{"compound": "Sc₂YN₃", "space_group": "No. 63", "system": "(1 0 0) surface plane, 5.7 Å slab", "method": "hybrid DFT (HSE06)", "surface formation energy [J/m2]": 1.61}
{"compound": "SnTi₂", "space_group": "No. 194", "system": "(101̄0) surface plane, 16.3 Å slab", "method": "DFT (r2SCAN)", "surface formation energy [J/m2]": 1.79}
{"compound": "YCaS₂", "space_group": "No. 123", "system": "(1 1 0) surface plane, 11.0 Å slab", "method": "DFT (r2SCAN)", "surface formation energy [J/m2]": 0.62}
{"compound": "Ti4NbGa3", "space_group": "I4/mmm", "system": "(100) surface, 4.4 Å film", "method": "hybrid DFT (HSE06)", "remark": "doubtful: it includes the strain energy of another functional's geometry", "surface formation energy [J/m2]": 1.79}
{"compound": "SnS", "space_group": "No. 19", "system": "(0 0 1) surface plane, 19.4 Å slab", "method": "WC", "remark": "doubtful: it includes the strain energy of another functional's geometry", "surface formation energy [J/m2]": 0.26}
{"compound": "MoVF₆", "space_group": "No. 148", "system": "(101̄0) surface plane, 7.4 Å slab", "method": "LDA+U", "remark": "doubtful: it includes the strain energy of another functional's geometry", "surface formation energy [J/m2]": 1.20}
{"compound": "GaNiRuMn", "space_group": "No. 216", "system": "(1 1 0) surface plane, 6.2 Å slab", "method": "hybrid DFT (HSE06)", "remark": "doubtful: it includes the strain energy of another functional's geometry", "surface formation energy [J/m2]": 1.88}
{"compound": "La3Sb2S", "space_group": "P-3m1", "system": "(10-10) surface, 7.7 Å film", "method": "PET-OMat-S (machine-learned potential)", "surface formation energy [J/m2]": 1.01}
{"compound": "B4P2AsSb", "space_group": "R3m", "system": "(11-20) surface, 6.7 Å film", "method": "HISS", "remark": "doubtful: it includes the strain energy of another functional's geometry", "surface formation energy [J/m2]": 1.52}
{"compound": "In₅P₃As₂", "space_group": "No. 5", "system": "(1 0 0) surface plane, 18.8 Å slab", "method": "rSCAN", "remark": "doubtful: it includes the strain energy of another functional's geometry", "surface formation energy [J/m2]": 0.93}
{"compound": "TaRh2", "space_group": "Pnma", "system": "(001) surface, 12.3 Å film", "method": "DFT-PBEsol", "surface formation energy [J/m2]": 2.53}
{"compound": "SnTiZr", "space_group": "No. 129", "system": "(1 0 1) surface plane, 10.6 Å slab", "method": "DFT (r2SCAN)", "surface formation energy [J/m2]": 2.10}
{"compound": "Cr₂WTiN₂", "space_group": "No. 99", "system": "(1 1 0) surface plane, 8.3 Å slab", "method": "OFR2", "remark": "doubtful: it includes the strain energy of another functional's geometry", "surface formation energy [J/m2]": 2.06}
{"compound": "Al₂GaPAs₂", "space_group": "No. 71", "system": "(1 0 0) surface plane, 5.4 Å slab", "method": "DFT-PBEsol", "surface formation energy [J/m2]": 0.97}
{"compound": "CoPtNi2", "space_group": "I4/mmm", "system": "(100) surface, 7.2 Å film", "method": "EAM (force field)", "surface formation energy [J/m2]": 2.35}
{"compound": "Sn₅SSe₄", "space_group": "No. 12", "system": "(1 0 0) surface plane, 6.0 Å slab", "method": "PET-OMat-S (machine-learned potential)", "surface formation energy [J/m2]": 0.28}